Calculated properties

Mg4Te3S [Cm]
functional: HSE06
volume per atom: 30.6 Å³/atom